Computed values

At the r2SCAN level, Ga2PAs (Cm) (+3% biaxial strain in the (010) plane) (remark: doubtful) shows a static permittivity of 13.3.
According to PBEsol, CrPd12Zn3 (P4/mmm) has a net moment of 0.15 μB/atom.
According to optB88-vdW, Ag2HgBr2I2 (P1) has a theoretical band gap of 1.02 eV.
According to r2SCAN, In2Ga2Al3As7 (R3m) has a lattice constant a of 4.098 Å, a lattice constant c of 70.41 Å, a density of 4.741 g/cm³ and a mean distance to the nearest neighbour of 2.476 Å.
At the SevenNet-l3i5 (machine-learned potential) level, Cr2HfVN4 (R3m) (remark: without LO-TO splitting) shows a top optical phonon of 670 cm-1.
According to r2SCAN+rVV10, CaPdO3 (P63mc) (on the lattice of CaNiO3) (remark: doubtful) has a hole mass (harmonic mean over directions) of 2.140 m_e.
According to r2SCAN, VPd6In (P4/mmm) has a net moment of 0.15 μB/atom.
According to TASK, SnS2 (R-3m) (at 4 GPa) has a mean electron mass of 0.41 m_e.
According to SevenNet-0+D3(BJ) (machine-learned potential), MgCdHg2Se4 (R3m) (R3m order with 40% unlike pairs) has a volume of 28.4 Å³/atom.
According to PBEsol, NbFe2Si (Fm-3m) (remark: without LO-TO splitting) has a top optical phonon of 312 cm-1.
According to TM, ScPt2Cd (P4/mmm) (at 20 GPa) has a volume of 15.5 Å³/atom.
At the HSE06 level, AgCu2PSe4 (I-42m) shows an energy of formation of -0.26 eV/atom.
According to HSE06, Zn3P2O8 (P-1) (-2.25% uniaxial strain along [010]) has a theoretical smallest direct gap of 5.583 eV, a hole mass (harmonic mean over directions) of 1.775 m_e, an energy relative to the unstrained cell of 1.380 meV/atom and a uniaxial stress, positive in tension of -1.663 GPa.
According to PET-MAD-S 1.6 (machine-learned potential), Ga3AlN3Sb (Pm) has a volume of 15.7 Å³/atom.
According to PET-MAD-S 1.6+D3(BJ) (machine-learned potential), CsInZnF6 (P312) has a volume of 18.9 Å³/atom.
According to PBEsol, In3Al2P3Sb2 (Imm2) (+1% uniaxial strain along [100]) has a mean electron mass of 0.07 m_e.
According to mBEEF, YLuTa2N4O2 (Fmm2) (remark: doubtful: it includes the strain energy of another functional's geometry) has an energy of formation of -1.97 eV/atom.
At the N12 level, KBiF6 (R-3) shows a shear modulus (Hill average) of 6.00 GPa, a Young's modulus (Hill average) of 15.65 GPa, an elastic constant C11 of 25.90 GPa, an elastic constant C12 of 12.83 GPa and an elastic constant C13 of 6.16 GPa.
At the OFR2 level, Al2B5N4P3 (Imm2) shows a volume of 9.7 Å³/atom.
At the WC level, NiAu2In3 (P3m1) shows a density of states within about 0.2 eV of the Fermi level of 0.403 states/eV per atom.
At the TM level, Mo2GaC MAX phase (+0.75% uniaxial strain along [11-20]) shows a volume of 13.2 Å³/atom.
At the r2SCAN level, FeGa5 (I4/mcm) shows an elastic constant C13 of 48.90 GPa, an elastic constant C33 of 180.4 GPa, an elastic constant C44 of 31.98 GPa, a largest spin moment on one atom of 1.778 μB, a Poisson's ratio (Hill average) of 0.274 and a longitudinal speed of sound in a polycrystal of 4.505 km/s.
At the r2SCAN level, Ti5Ga2N3 (R-3m) (at 4 GPa) shows a lattice constant a of 2.979 Å, a lattice constant c of 46.82 Å, a density of 5.825 g/cm³, a mean distance to the nearest neighbour of 2.206 Å, a shortest distance from Ga to its first shell of neighbours of 2.736 Å and a longest distance from Ga to its first shell of neighbours of 2.979 Å.
According to PET-MAD-S 1.6 (machine-learned potential), Sr4PbS5 (I4/m) has an elastic constant C44 of 25.41 GPa, a Poisson's ratio (Hill average) of 0.236, a longitudinal speed of sound in a polycrystal of 4.765 km/s, a transverse speed of sound in a polycrystal of 2.800 km/s and an elastic Debye temperature of 306.3 K.